First-principles data

rock salt scandium arsenide (space group Fm3̄m) (at: L) was studied in r²SCAN, harmonic, where its min. optical phonon freq. at Γ (DFT-r2SCAN, neg. if imag.) equals 234 cm⁻¹, its largest vibrational wavenumber at the Brillouin-zone centre (r2SCAN, LO shift omitted) equals 234 cm⁻¹, its lowest r2SCAN phonon frequency at zone-boundary points q = G/2 (negative if imaginary) equals 112 cm⁻¹, its phonon ω_min (r2SCAN, negative if imaginary, else 0) equals 0 cm⁻¹, its phonon cutoff frequency from r2SCAN equals 294 cm⁻¹ and its phonon DOS centroid (r2SCAN) equals 187 cm⁻¹.
Er2O2Te (space group I4/mmm) was studied in r²SCAN, harmonic, where its min. optical phonon freq. at Γ (DFT-r2SCAN, neg. if imag.) equals 61 cm⁻¹, its largest vibrational wavenumber at the Brillouin-zone centre (r2SCAN, LO shift omitted) equals 541 cm⁻¹, its lowest r2SCAN phonon frequency at zone-boundary points q = G/2 (negative if imaginary) equals -47 cm⁻¹, its phonon ω_min (r2SCAN, negative if imaginary, else 0) equals -47 cm⁻¹ and its phonon cutoff frequency from r2SCAN equals 615 cm⁻¹.
Within r²SCAN, harmonic, orthorhombic In₂O₂Y₅ (space group Imma) is found to have a min. optical phonon freq. at Γ (DFT-r2SCAN, neg. if imag.) of 48 cm⁻¹, a largest vibrational wavenumber at the Brillouin-zone centre (r2SCAN, LO shift omitted) of 463 cm⁻¹, a lowest r2SCAN phonon frequency at zone-boundary points q = G/2 (negative if imaginary) of 33 cm⁻¹, a phonon ω_min (r2SCAN, negative if imaginary, else 0) of 0 cm⁻¹, a phonon cutoff frequency from r2SCAN of 463 cm⁻¹ and a phonon DOS centroid (r2SCAN) of 175 cm⁻¹.
hexagonal BaGe₃Na₃ (space group P6₃/m) was studied in r²SCAN, harmonic, where its min. optical phonon freq. at Γ (DFT-r2SCAN, neg. if imag.) equals 47 cm⁻¹, its largest vibrational wavenumber at the Brillouin-zone centre (r2SCAN, LO shift omitted) equals 227 cm⁻¹, its lowest r2SCAN phonon frequency at zone-boundary points q = G/2 (negative if imaginary) equals 18 cm⁻¹, its phonon ω_min (r2SCAN, negative if imaginary, else 0) equals 0 cm⁻¹, its phonon cutoff frequency from r2SCAN equals 227 cm⁻¹ and its phonon DOS centroid (r2SCAN) equals 124 cm⁻¹.
lanthanum zirconate pyrochlore was studied in r²SCAN, harmonic, where its min. optical phonon freq. at Γ (DFT-r2SCAN, neg. if imag.) equals 54 cm⁻¹, its largest vibrational wavenumber at the Brillouin-zone centre (r2SCAN, LO shift omitted) equals 737 cm⁻¹, its lowest r2SCAN phonon frequency at zone-boundary points q = G/2 (negative if imaginary) equals 55 cm⁻¹, its phonon ω_min (r2SCAN, negative if imaginary, else 0) equals 0 cm⁻¹, its phonon cutoff frequency from r2SCAN equals 747 cm⁻¹ and its phonon DOS centroid (r2SCAN) equals 309.9 cm⁻¹.
orthorhombic MgS₃Zn₂ (space group Cmc2₁) was studied in r²SCAN+rVV10, harmonic, where its min. optical phonon freq. at Γ (DFT-r2SCAN, neg. if imag.) equals 73 cm⁻¹, its largest vibrational wavenumber at the Brillouin-zone centre (r2SCAN, LO shift omitted) equals 359 cm⁻¹, its lowest r2SCAN phonon frequency at zone-boundary points q = G/2 (negative if imaginary) equals 57 cm⁻¹, its phonon ω_min (r2SCAN, negative if imaginary, else 0) equals 0 cm⁻¹, its phonon cutoff frequency from r2SCAN equals 398 cm⁻¹ and its phonon DOS centroid (r2SCAN) equals 226 cm⁻¹.
tetragonal InLaO (space group P4/nmm) was studied in r²SCAN, harmonic, where its min. optical phonon freq. at Γ (DFT-r2SCAN, neg. if imag.) equals 43 cm⁻¹, its largest vibrational wavenumber at the Brillouin-zone centre (r2SCAN, LO shift omitted) equals 424 cm⁻¹, its lowest r2SCAN phonon frequency at zone-boundary points q = G/2 (negative if imaginary) equals 12 cm⁻¹ and its phonon cutoff frequency from r2SCAN equals 511 cm⁻¹.
TiGe2O6 (space group C2/c) was studied in r²SCAN, harmonic, where its min. optical phonon freq. at Γ (DFT-r2SCAN, neg. if imag.) equals 63 cm⁻¹, its largest vibrational wavenumber at the Brillouin-zone centre (r2SCAN, LO shift omitted) equals 981 cm⁻¹, its lowest r2SCAN phonon frequency at zone-boundary points q = G/2 (negative if imaginary) equals 25 cm⁻¹, its phonon ω_min (r2SCAN, negative if imaginary, else 0) equals 0 cm⁻¹, its phonon cutoff frequency from r2SCAN equals 995 cm⁻¹ and its phonon DOS centroid (r2SCAN) equals 422 cm⁻¹.
Within r²SCAN, harmonic, tetragonal Au₃Ga₄Sr (space group P4/mmm) is found to have a min. optical phonon freq. at Γ (DFT-r2SCAN, neg. if imag.) of 47 cm⁻¹, a largest vibrational wavenumber at the Brillouin-zone centre (r2SCAN, LO shift omitted) of 178 cm⁻¹, a lowest r2SCAN phonon frequency at zone-boundary points q = G/2 (negative if imaginary) of 10 cm⁻¹, a phonon ω_min (r2SCAN, negative if imaginary, else 0) of 0 cm⁻¹, a phonon cutoff frequency from r2SCAN of 180 cm⁻¹ and a phonon DOS centroid (r2SCAN) of 109 cm⁻¹.
Nb2NiSi2 (space group C2/m) was studied in r²SCAN, harmonic, where its min. optical phonon freq. at Γ (DFT-r2SCAN, neg. if imag.) equals 133 cm⁻¹, its largest vibrational wavenumber at the Brillouin-zone centre (r2SCAN, LO shift omitted) equals 491 cm⁻¹, its lowest r2SCAN phonon frequency at zone-boundary points q = G/2 (negative if imaginary) equals 75 cm⁻¹, its phonon ω_min (r2SCAN, negative if imaginary, else 0) equals 0 cm⁻¹, its phonon cutoff frequency from r2SCAN equals 497 cm⁻¹ and its phonon DOS centroid (r2SCAN) equals 264 cm⁻¹.
Within r²SCAN, harmonic, hexagonal GaNiSm (space group P6̄2m) (element: Ni) is found to have a min. optical phonon freq. at Γ (DFT-r2SCAN, neg. if imag.) of 83 cm⁻¹, a largest vibrational wavenumber at the Brillouin-zone centre (r2SCAN, LO shift omitted) of 215 cm⁻¹, a lowest r2SCAN phonon frequency at zone-boundary points q = G/2 (negative if imaginary) of 53 cm⁻¹, a phonon ω_min (r2SCAN, negative if imaginary, else 0) of 0 cm⁻¹, a phonon cutoff frequency from r2SCAN of 221 cm⁻¹ and a phonon DOS centroid (r2SCAN) of 125 cm⁻¹.
Within r²SCAN, harmonic, triclinic Ca₄Ge₄O₂₀Ti₃Zr (space group P1̄) is found to have a min. optical phonon freq. at Γ (DFT-r2SCAN, neg. if imag.) of 74 cm⁻¹, a largest vibrational wavenumber at the Brillouin-zone centre (r2SCAN, LO shift omitted) of 879 cm⁻¹, a lowest r2SCAN phonon frequency at zone-boundary points q = G/2 (negative if imaginary) of 47 cm⁻¹, a phonon ω_min (r2SCAN, negative if imaginary, else 0) of 0 cm⁻¹, a phonon cutoff frequency from r2SCAN of 897 cm⁻¹ and a phonon DOS centroid (r2SCAN) of 376 cm⁻¹.
Within r²SCAN, harmonic, rhombohedral N₈Ti₃Y₅ (space group R3̄m) (element: Ti) is found to have a min. optical phonon freq. at Γ (DFT-r2SCAN, neg. if imag.) of 82 cm⁻¹, a largest vibrational wavenumber at the Brillouin-zone centre (r2SCAN, LO shift omitted) of 677 cm⁻¹, a lowest r2SCAN phonon frequency at zone-boundary points q = G/2 (negative if imaginary) of -12 cm⁻¹, a phonon ω_min (r2SCAN, negative if imaginary, else 0) of -12 cm⁻¹ and a phonon cutoff frequency from r2SCAN of 677 cm⁻¹.
Rb2SiS3 (space group C2/m) (element: Si) was studied in r²SCAN, harmonic, where its min. optical phonon freq. at Γ (DFT-r2SCAN, neg. if imag.) equals 36 cm⁻¹, its largest vibrational wavenumber at the Brillouin-zone centre (r2SCAN, LO shift omitted) equals 587 cm⁻¹, its lowest r2SCAN phonon frequency at zone-boundary points q = G/2 (negative if imaginary) equals 25 cm⁻¹, its phonon ω_min (r2SCAN, negative if imaginary, else 0) equals 0 cm⁻¹, its phonon cutoff frequency from r2SCAN equals 622 cm⁻¹ and its phonon DOS centroid (r2SCAN) equals 197 cm⁻¹.
tetragonal Ga₃NdZn (space group I4̄m2) was studied in r²SCAN, harmonic, where its min. optical phonon freq. at Γ (DFT-r2SCAN, neg. if imag.) equals 18 cm⁻¹, its largest vibrational wavenumber at the Brillouin-zone centre (r2SCAN, LO shift omitted) equals 248 cm⁻¹, its lowest r2SCAN phonon frequency at zone-boundary points q = G/2 (negative if imaginary) equals 14 cm⁻¹ and its phonon cutoff frequency from r2SCAN equals 254 cm⁻¹.
Ca2PdGe3 (space group P6/mmm) was studied in r²SCAN, harmonic, where its min. optical phonon freq. at Γ (DFT-r2SCAN, neg. if imag.) equals 85 cm⁻¹, its largest vibrational wavenumber at the Brillouin-zone centre (r2SCAN, LO shift omitted) equals 253 cm⁻¹, its lowest r2SCAN phonon frequency at zone-boundary points q = G/2 (negative if imaginary) equals 52 cm⁻¹, its phonon ω_min (r2SCAN, negative if imaginary, else 0) equals 0 cm⁻¹, its phonon cutoff frequency from r2SCAN equals 267 cm⁻¹ and its phonon DOS centroid (r2SCAN) equals 149 cm⁻¹.
Within harmonic phonons (r²SCAN, with PBEsol's Born charges), monoclinic Gd₂MgO₆Pt (space group P2₁/c) (element: O) is found to have a min. optical phonon freq. at Γ (DFT-r2SCAN, neg. if imag.) of 77 cm⁻¹, a largest vibrational wavenumber at the Brillouin-zone centre (r2SCAN, LO shift omitted) of 660 cm⁻¹, a lowest r2SCAN phonon frequency at zone-boundary points q = G/2 (negative if imaginary) of 56 cm⁻¹, a phonon ω_min (r2SCAN, negative if imaginary, else 0) of 0 cm⁻¹, a phonon cutoff frequency from r2SCAN of 673 cm⁻¹ and a phonon DOS centroid (r2SCAN) of 342 cm⁻¹.
Within r²SCAN, harmonic, orthorhombic NSc₂Zn (space group Cmcm) (element: Zn) is found to have a min. optical phonon freq. at Γ (DFT-r2SCAN, neg. if imag.) of 92 cm⁻¹, a largest vibrational wavenumber at the Brillouin-zone centre (r2SCAN, LO shift omitted) of 482 cm⁻¹, a lowest r2SCAN phonon frequency at zone-boundary points q = G/2 (negative if imaginary) of 23 cm⁻¹, a phonon ω_min (r2SCAN, negative if imaginary, else 0) of 0 cm⁻¹, a phonon cutoff frequency from r2SCAN of 527 cm⁻¹ and a phonon DOS centroid (r2SCAN) of 267 cm⁻¹.
La8Ge5S (space group I-4) (element: S) was studied in r²SCAN, harmonic, where its min. optical phonon freq. at Γ (DFT-r2SCAN, neg. if imag.) equals 52 cm⁻¹, its largest vibrational wavenumber at the Brillouin-zone centre (r2SCAN, LO shift omitted) equals 206 cm⁻¹, its lowest r2SCAN phonon frequency at zone-boundary points q = G/2 (negative if imaginary) equals 37 cm⁻¹, its phonon ω_min (r2SCAN, negative if imaginary, else 0) equals 0 cm⁻¹, its phonon cutoff frequency from r2SCAN equals 206 cm⁻¹ and its phonon DOS centroid (r2SCAN) equals 107 cm⁻¹.
tetragonal GaNbPt₆ (space group P4/mmm) was studied in r²SCAN, harmonic, where its min. optical phonon freq. at Γ (DFT-r2SCAN, neg. if imag.) equals 73 cm⁻¹, its largest vibrational wavenumber at the Brillouin-zone centre (r2SCAN, LO shift omitted) equals 211 cm⁻¹, its lowest r2SCAN phonon frequency at zone-boundary points q = G/2 (negative if imaginary) equals 26 cm⁻¹, its phonon ω_min (r2SCAN, negative if imaginary, else 0) equals 0 cm⁻¹, its phonon cutoff frequency from r2SCAN equals 215 cm⁻¹ and its phonon DOS centroid (r2SCAN) equals 121 cm⁻¹.
tetragonal C₅HfZr₄ (space group I4/mmm) (element: C) was studied in r²SCAN, harmonic, where its min. optical phonon freq. at Γ (DFT-r2SCAN, neg. if imag.) equals 110 cm⁻¹, its largest vibrational wavenumber at the Brillouin-zone centre (r2SCAN, LO shift omitted) equals 600 cm⁻¹, its lowest r2SCAN phonon frequency at zone-boundary points q = G/2 (negative if imaginary) equals 59 cm⁻¹, its phonon ω_min (r2SCAN, negative if imaginary, else 0) equals 0 cm⁻¹, its phonon cutoff frequency from r2SCAN equals 680 cm⁻¹ and its phonon DOS centroid (r2SCAN) equals 368 cm⁻¹.
tetragonal MoPZr (space group P4/nmm) was studied in r²SCAN, harmonic, where its min. optical phonon freq. at Γ (DFT-r2SCAN, neg. if imag.) equals 66 cm⁻¹, its largest vibrational wavenumber at the Brillouin-zone centre (r2SCAN, LO shift omitted) equals 391 cm⁻¹, its lowest r2SCAN phonon frequency at zone-boundary points q = G/2 (negative if imaginary) equals -28 cm⁻¹, its phonon ω_min (r2SCAN, negative if imaginary, else 0) equals -28 cm⁻¹ and its phonon cutoff frequency from r2SCAN equals 406 cm⁻¹.
In5As3Se3 (space group Pmm2) was studied in r²SCAN+rVV10, harmonic, where its min. optical phonon freq. at Γ (DFT-r2SCAN, neg. if imag.) equals 30 cm⁻¹, its largest vibrational wavenumber at the Brillouin-zone centre (r2SCAN, LO shift omitted) equals 242 cm⁻¹, its lowest r2SCAN phonon frequency at zone-boundary points q = G/2 (negative if imaginary) equals 10 cm⁻¹, its phonon ω_min (r2SCAN, negative if imaginary, else 0) equals 0 cm⁻¹, its phonon cutoff frequency from r2SCAN equals 248 cm⁻¹ and its phonon DOS centroid (r2SCAN) equals 140 cm⁻¹.
Within r²SCAN, harmonic, Cu4Te5S (space group Pmmn) (element: Cu) is found to have a min. optical phonon freq. at Γ (DFT-r2SCAN, neg. if imag.) of 38 cm⁻¹, a largest vibrational wavenumber at the Brillouin-zone centre (r2SCAN, LO shift omitted) of 308 cm⁻¹, a lowest r2SCAN phonon frequency at zone-boundary points q = G/2 (negative if imaginary) of 20 cm⁻¹, a phonon ω_min (r2SCAN, negative if imaginary, else 0) of 0 cm⁻¹, a phonon cutoff frequency from r2SCAN of 310 cm⁻¹ and a phonon DOS centroid (r2SCAN) of 116 cm⁻¹.
Within r²SCAN, harmonic, trigonal Hf₅K₄O₁₂ (space group P3̄m1) (element: K) is found to have a min. optical phonon freq. at Γ (DFT-r2SCAN, neg. if imag.) of -2 cm⁻¹, a largest vibrational wavenumber at the Brillouin-zone centre (r2SCAN, LO shift omitted) of 898 cm⁻¹, a lowest r2SCAN phonon frequency at zone-boundary points q = G/2 (negative if imaginary) of 35 cm⁻¹ and a phonon cutoff frequency from r2SCAN of 898 cm⁻¹.
tetragonal GaS₄Y₅ (space group I4/m) (element: Y) was studied in r²SCAN, harmonic, where its min. optical phonon freq. at Γ (DFT-r2SCAN, neg. if imag.) equals 106 cm⁻¹, its largest vibrational wavenumber at the Brillouin-zone centre (r2SCAN, LO shift omitted) equals 267 cm⁻¹, its lowest r2SCAN phonon frequency at zone-boundary points q = G/2 (negative if imaginary) equals 66 cm⁻¹, its phonon ω_min (r2SCAN, negative if imaginary, else 0) equals 0 cm⁻¹, its phonon cutoff frequency from r2SCAN equals 278 cm⁻¹ and its phonon DOS centroid (r2SCAN) equals 186 cm⁻¹.
Within r²SCAN, harmonic, WSi (space group P4/nmm) is found to have a min. optical phonon freq. at Γ (DFT-r2SCAN, neg. if imag.) of 176 cm⁻¹, a largest vibrational wavenumber at the Brillouin-zone centre (r2SCAN, LO shift omitted) of 392 cm⁻¹, a lowest r2SCAN phonon frequency at zone-boundary points q = G/2 (negative if imaginary) of 108 cm⁻¹, a phonon ω_min (r2SCAN, negative if imaginary, else 0) of 0 cm⁻¹, a phonon cutoff frequency from r2SCAN of 412 cm⁻¹ and a phonon DOS centroid (r2SCAN) of 249 cm⁻¹.
Within r²SCAN, harmonic, V2AlB6 (space group P6/mmm) is found to have a min. optical phonon freq. at Γ (DFT-r2SCAN, neg. if imag.) of 166 cm⁻¹, a largest vibrational wavenumber at the Brillouin-zone centre (r2SCAN, LO shift omitted) of 940 cm⁻¹, a lowest r2SCAN phonon frequency at zone-boundary points q = G/2 (negative if imaginary) of 72 cm⁻¹, a phonon cutoff frequency from r2SCAN of 983 cm⁻¹, a phonon DOS centroid (r2SCAN) of 534 cm⁻¹ and a band-edge frequency ratio f_upper/f_lower of the first phononic bandgap calculated with r2SCAN (1 if no gap exists) of 1.
Within r²SCAN, harmonic, tetragonal Ge₂Sc₂Tc (space group P4/mbm) (element: Tc, at: Z) is found to have a min. optical phonon freq. at Γ (DFT-r2SCAN, neg. if imag.) of 64 cm⁻¹, a largest vibrational wavenumber at the Brillouin-zone centre (r2SCAN, LO shift omitted) of 323 cm⁻¹, a lowest r2SCAN phonon frequency at zone-boundary points q = G/2 (negative if imaginary) of 39 cm⁻¹, a phonon ω_min (r2SCAN, negative if imaginary, else 0) of 0 cm⁻¹, a phonon cutoff frequency from r2SCAN of 323 cm⁻¹ and a phonon DOS centroid (r2SCAN) of 192 cm⁻¹.
trigonal N₃Sc₂Ti (space group P3̄m1) (element: Ti) was studied in r²SCAN, harmonic, where its min. optical phonon freq. at Γ (DFT-r2SCAN, neg. if imag.) equals 184 cm⁻¹, its largest vibrational wavenumber at the Brillouin-zone centre (r2SCAN, LO shift omitted) equals 616 cm⁻¹, its lowest r2SCAN phonon frequency at zone-boundary points q = G/2 (negative if imaginary) equals 122 cm⁻¹, its phonon ω_min (r2SCAN, negative if imaginary, else 0) equals 0 cm⁻¹, its phonon cutoff frequency from r2SCAN equals 652 cm⁻¹ and its phonon DOS centroid (r2SCAN) equals 392 cm⁻¹.
Sr2CuO2Cl (space group R-3m) (element: Cu) was studied in r²SCAN, harmonic, where its min. optical phonon freq. at Γ (DFT-r2SCAN, neg. if imag.) equals 59 cm⁻¹, its largest vibrational wavenumber at the Brillouin-zone centre (r2SCAN, LO shift omitted) equals 648 cm⁻¹, its lowest r2SCAN phonon frequency at zone-boundary points q = G/2 (negative if imaginary) equals 34 cm⁻¹, its phonon ω_min (r2SCAN, negative if imaginary, else 0) equals 0 cm⁻¹, its phonon cutoff frequency from r2SCAN equals 694 cm⁻¹ and its phonon DOS centroid (r2SCAN) equals 229 cm⁻¹.
Within r²SCAN, harmonic, rhombohedral O₁₆Sr₂Zr₇ (space group R3̄) is found to have a min. optical phonon freq. at Γ (DFT-r2SCAN, neg. if imag.) of 107 cm⁻¹, a largest vibrational wavenumber at the Brillouin-zone centre (r2SCAN, LO shift omitted) of 774 cm⁻¹, a lowest r2SCAN phonon frequency at zone-boundary points q = G/2 (negative if imaginary) of 70 cm⁻¹, a phonon ω_min (r2SCAN, negative if imaginary, else 0) of 0 cm⁻¹, a phonon cutoff frequency from r2SCAN of 777 cm⁻¹ and a phonon DOS centroid (r2SCAN) of 351 cm⁻¹.